Simulation summary

Q: What does rev-vdW-DF2 give for a parallel bilayer of CdI2-type ZnBr2 on ZrS2 sliding from AbC AbC to AbC BcA stacking (sites lettered from the bottom, anions in capitals, strained to a common lattice) (remark: not checked against measurements)?
A: The a is 3.691 Å, the change in the potential step ΔV = V(vacuum above) − V(vacuum below) is -37.2 mV and the switchable 2D polarization (half the absolute change in out-of-plane dipole moment per unit area) is 0.164 pC/m.

Task: estimate the r²SCAN+rVV10 result for the etch step (*Si)2(*SiCl)Si• + Cl2(g) → (*Si)2(*SiCl)SiCl + Cl(g) (the dangling bond taking Cl from Cl2) on Si(100)-(2×1), with one Cl on each dimer atom (1.18 nm² cell) (remark: this method missed its lab check on barriers; a higher saddle may lie on the way; semilocal DFT tends to lower or remove radicals' barriers).
Answer: reaction barrier measured from the adsorbed initial state 0.18 eV

Task: estimate the LAK on r²SCAN geometries result for an H atom (of a hydroxyl; nearest O at 0.965 and 2.40 Å; its O has In at 2.28 Å (which has 6 O), In at 2.41 Å (6 O), In at 2.48 Å (6 O)) at interstitial H (charge +1; as a hydroxyl; nearest metals In at 2.7 Å, Zn at 2.7 Å, Zn at 2.8 Å, In at 2.8 Å and In at 2.9 Å) in amorphous In-Ga-Zn oxide (In:Ga:Zn = 4:1:1) (remark: such values missed their lab check, which had only other elements; a learned potential made the glass).
Answer: ²H QCC (C_Q) 0.311 MHz and electric field gradient asymmetry parameter 0.04

Q: What does HSE06 on r²SCAN geometries give for SnO2 (P42/mnm) doped on the O site at an atomic ratio I/(I+O) of 3.12% (1.7×10²¹ cm⁻³) (neutral dopant array, unrelaxed cell (undoped r2SCAN lattice), site symmetry m, SOC off) (remark: not checked against measurements; the host is distorted throughout the cell; another form is close in energy, and other methods may prefer it)?
A: The penetration of the Fermi level into the conduction band of the impurity-free host with as many electrons in a uniform positive background is 1.672 eV.

Task: estimate the HSE06 on r²SCAN geometries result for 3C-SiC (F-43m) containing 1.5×10²¹ cm⁻³ of substitutional Cd_C (3.12% of the C sublattice) (regularly spaced neutral dopants, constrained to the pristine r2SCAN cell, no SO coupling) (remark: not checked against measurements).
Answer: doping-induced shift ΔE of the lowest sublevel of the split CB edge for minority-spin electrons -0.182 eV, spectral wt. (lowest CB-edge sublevel, minority spin) 27 %, ΔE_CBM (doped − undoped, 2nd-lowest sublevel, minority spin) 0.244 eV and spectral weight of the second-lowest CBM-derived level (minority spin) 63 %

Task: estimate the ωB97M-V/SMD//B3LYP-D4 result for the aqueous cleavage of the Si-C bond of Si(OH)3-CH3 (a cluster model of a low-k organosilicate) by HF2⁻ (6 further explicit waters, etchant at 1 mol/L, associative path) (remark: this method missed its lab check).
Answer: complexation free energy at 25 °C (reactant complex minus separated reactants) 12.7 kJ mol⁻¹, G_rel of the 1st TS (forming Si–F bond, 25 °C, zero at separated reactants) 70.2 kJ mol⁻¹, relative Gibbs energy of the intermediate adduct (25 °C, separated reactants taken as zero) 45.2 kJ mol⁻¹, Gibbs energy at 25 °C of the second transition state, where the Si–C bond is cleaved and hydrogen is transferred, referenced to infinitely separated reactants 149.1 kJ mol⁻¹ and ΔG of the product complex vs. separated reactants (25 °C) -90.4 kJ mol⁻¹

Q: What does PBEsol on r²SCAN+rVV10 geometries give for a shorted metal-ferroelectric-metal structure of Pca2_1 Hf0.5Zr0.5O2(001) with W(110) as top and bottom electrodes (8 cation planes thick, ordered alloy, bcc W strained to fit the film, abrupt single-domain model, polarization counted from cubic fluorite, with Zr in place of all the outermost cations at its top interface, polarized away from the top interface) (remark: the same calculation in HSE06 missed its lab check)?
A: The electron barrier height for polarization directed away from the interface is 1.35 eV, the φ_Bn at the interface where P points from the film into the electrode is 1.76 eV, the hole injection barrier at the electrode from which the polarization points away is 2.70 eV and the p-type SBH (polarization into the interface) is 2.29 eV.

Q: What does r²SCAN+rVV10 give for the etch step CH3F(g) → CH3 (on 1 O) + F (on 3 Y) (CH3F breaking its C-F bond) on bare (111)-oriented bixbyite Y2O3 surface (supercell cross-section 1.94 nm²) (remark: charges from the smooth valence density)?
A: The net Bader charge on the Y atom involved in the reaction at the transition state is 2.22 e, the net Bader charge on the O atom involved in the reaction at the transition state is -1.30 e, the net Bader charge on the C atom involved in the reaction at the transition state is 0.00 e and the net Bader charge on the F atom involved in the reaction at the transition state is -0.75 e.

Q: What does r²SCAN ΔSCF on HSE06 geometries give for a Hf atom (bonded to 6 O at 2.01 to 2.21 Å; bonded to the added O; 1.4 Å into the amorphous HfO2 from the interface) at interstitial O (charge +2; 1.8 Å into the amorphous HfO2 from the interface) in a stack of a-HfO2-coated a-SiO2 (remark: atoms' shifts narrowly missed their lab check; one small model of the interface; includes a wider rearrangement of the stack; atoms move off their sites; the frozen core made Hf's shifts 21% too large in test molecules)?
A: The defect-induced shift in the Hf 4f binding energy of the same atom is 0.79 eV.

Task: estimate the optB88-vdW on rev-vdW-DF2 geometries result for an ordered monolayer of the carboxylic acid C19H38O2 (R-COOH → RCOO* + ½ H2, R = octadecyl) on clean Cu(110) single-crystal surface (molecules packed at 5.58 per nm², 1 to a cell) (remark: not checked against measurements; noisy by about 0.05 eV).
Answer: bare-surface work function Φ_0 4.77 eV

Q: What does DFT-HSE06 give for a near-interface N vacancy with incorporated F in the Si2N2O/Si(001) stack (0.2 Å on the silicon side of interface no. 1) (remark: one site in one model; this method missed its lab check)?
A: The Fermi-contact term A_iso for Si-29, atom of highest spin density, q = -1 is -237.9 MHz.

Task: estimate the ωB97X-D3(BJ) result for the gas-phase abstraction reaction of WOF4 with SiH3 to give WOF3 and SiH3F.
Answer: newly formed Si–F bond distance in product 2 1.61 Å, Mayer bond order between the newly bonded Si and F atoms in the second product 1.06 and Hirshfeld charge of the silicon atom in the second product 0.43 e

Task: estimate the HSE06 on r²SCAN geometries result for a Ga atom (bonded to 4 O at 1.83 to 1.95 Å) (the highest in coupling of 3 such) in amorphous In-Ga-Zn oxide (In:Ga:Zn = 1:4:1) (defect-free, quenched sample 7) (remark: such values missed their lab check; a learned potential made the glass).
Answer: C_Q(⁷¹Ga) 22.9 MHz

Task: estimate the DFT-PBEsol result for lateral In diffusion within the coincidence-lattice interface of Cu(111) on N-terminated TiN(111) (domain-matched at 4:3 surface unit cells, 30° twist, TiN carrying strains of -2.4% and -2.4%) (remark: the same calculation in r2SCAN missed its lab check; an idealized interface).
Answer: activation energy for diffusion along [-101] (including any defect formation energy) 1.07 eV, activation energy for diffusion along [1-21] (including any defect formation energy) 1.07 eV, activation energy in the easiest direction minus the bulk value -0.73 eV and activation enthalpy of s·δ·D_gb relative to volume diffusion, lowest-energy direction -0.76 eV

Q: What does PBEsol ΔSCF on r²SCAN+rVV10 geometries give for a surface Cu atom (bonded to O, and to I of the adsorbate; 0.6 Å below the adsorbate-free surface's top heavy atom; one of 2 alike) beside reacted SiH2I2 (split into H2ISi (on Cu and O) and I (on Cu)) on clean Cu2O(111) slab (adsorbate coverage of 0.81 per nm²) (remark: its lab check passed, but had no case like this; another termination may be more stable; the surface is metastable, as it has a lower form; includes a rearrangement of the slab; other products may be lower; less sure for a transition metal in a compound)?
A: The Cu 2p3/2 relative binding energy (substrate line set to zero) is 0.40 eV.

Q: What does BEEF-vdW on rescaled rev-vdW-DF2 geometries give for Nb_Al in RuAl(110) (Al/Ru-terminated, site depth 2.1 Å) (remark: the same calculation in rev-vdW-DF2 missed its lab check on pure metals)?
A: The reaction energy ΔE for host + Nb(s) → Nb-substituted host + Al(s) is -0.17 eV and the energy of segregation from the corresponding site 4.2 Å deep to this site (negative if favorable) is -0.06 eV.